With DFT (r2SCAN), we obtain for Na4 O4 Sn1 (space group P1̄) a calculated smallest direct band-gap energy Eg,dir of 2.75 eV.
With r2SCANh, we obtain for Al13 Bi3 Sb10 Sr1 Te1 (space group P3m1) a calculated smallest direct band-gap energy Eg,dir of 1.35 eV, a crystal density of 4.70 g/cm^3 and a formation energy with respect to competing phases of 34 meV per atom.
With hybrid DFT (HSE06), we obtain for Co3 S4 Zn1 (space group I4̄2m) a calculated smallest direct band-gap energy Eg,dir of 2.60 eV.
With hybrid DFT (HSE06), we obtain for C2 F6 N2 O6 Si1 (space group P3̄m1) a calculated smallest direct band-gap energy Eg,dir of 4.72 eV.
With HSEsol, we obtain for Ag1 Co1 Ni1 O4 (space group P2₁) a calculated smallest direct band-gap energy Eg,dir of 2.18 eV, a crystal density of 6.15 g/cm^3 and a formation energy with respect to competing phases of 86 meV per atom.
Calculations on AgCdSCl (space group P4/mmm) with r2SCANh yield a calculated smallest direct band-gap energy Eg,dir of 2.57 eV, a crystal density of 5.81 g/cm^3 and a formation energy with respect to competing phases of 103 meV per atom.
Calculations on Gd1 O3 Ta1 (space group Amm2) with hybrid DFT (HSE06) yield a calculated smallest direct band-gap energy Eg,dir of 2.49 eV, a calculated band gap with SOC of 2.36 eV, a crystal density of 9.92 g/cm^3 and a formation energy with respect to competing phases of 46 meV per atom.
With hybrid DFT (HSE06), we obtain for Na3 O4 P1 (space group P4̄3n) a calculated smallest direct band-gap energy Eg,dir of 5.68 eV.
With hybrid DFT (HSE06), we obtain for Nb1 O3 Rb1 (space group P4mm) a calculated smallest direct band-gap energy Eg,dir of 3.75 eV and a calculated band gap with SOC of 2.87 eV.
Calculations on Cl3 O3 Ta2 (space group Cmmm) with hybrid DFT (HSE06) yield a calculated smallest direct band-gap energy Eg,dir of 0.87 eV and a crystal density of 4.34 g/cm^3.
As measured, MgTe (F-43m) has a band gap of 3.4 eV (zincblende, direct, low temperature). As measured, MgTe (wurtzite, P63mc) has a density of 3.86 g/cm³ (calculated (X-ray) density). Calculations on MgTe (space group F-43m) with HSE06+D3 yield a calculated smallest direct band-gap energy Eg,dir of 3.52 eV, a crystal density of 3.93 g/cm^3 and a formation energy with respect to competing phases of 68 meV per atom.
With hybrid DFT (HSE06), we obtain for Na2 Nb1 Se3 (space group C2/m) a calculated smallest direct band-gap energy Eg,dir of 1.30 eV.
With hybrid DFT (HSE06), we obtain for Ba3MgTe2S3 (space group P-62m) a calculated smallest direct band-gap energy Eg,dir of 1.14 eV.
Calculations on Nb2 O4 Sr1 (space group Pbcm) with r2SCANh yield a calculated smallest direct band-gap energy Eg,dir of 2.29 eV, a calculated band gap with SOC of 1.92 eV, a crystal density of 5.99 g/cm^3 and a formation energy with respect to competing phases of 22 meV per atom.
With r2SCANh, we obtain for Al13 C14 Mg7 Y1 (space group P1) a calculated smallest direct band-gap energy Eg,dir of 2.49 eV and a crystal density of 3.16 g/cm^3.
Calculations on F6 In1 P1 (space group Pa3̄) with hybrid DFT (HSE06) yield a calculated smallest direct band-gap energy Eg,dir of 6.05 eV and a calculated band gap with SOC of 6.02 eV.
Calculations on Ca4 Mg1 S5 (space group Immm) with hybrid DFT (HSE06) yield a calculated smallest direct band-gap energy Eg,dir of 3.78 eV.
Calculations on As4 Se1 Te3 W2 (space group Pm) with r2SCAN+rVV10 yield a calculated smallest direct band-gap energy Eg,dir of 1.13 eV.
With hybrid DFT (HSE06), we obtain for I2 O1 Sr2 (space group Ibam) a calculated smallest direct band-gap energy Eg,dir of 4.44 eV.
Calculations on Ge2 In1 Se1 (space group P3̄m1) with HSE06+D3 yield a calculated smallest direct band-gap energy Eg,dir of 0.85 eV, a calculated band gap with SOC of 0.81 eV, a crystal density of 5.57 g/cm^3 and a formation energy with respect to competing phases of 9 meV per atom.
Calculations on As1 O6 Ta1 Te1 (space group P2₁) with r2SCAN+rVV10 yield a calculated smallest direct band-gap energy Eg,dir of 3.85 eV.
With hybrid DFT (HSE06), we obtain for Hf1 Mg4 N4 (space group P4̄3m) a calculated smallest direct band-gap energy Eg,dir of 3.95 eV.
With hybrid DFT (HSE06), we obtain for SrO2 (space group P3121) a calculated smallest direct band-gap energy Eg,dir of 5.42 eV.
Calculations on Ag2 Ge1 Te3 (space group Cmc2₁) with hybrid DFT (HSE06) yield a calculated smallest direct band-gap energy Eg,dir of 0.72 eV.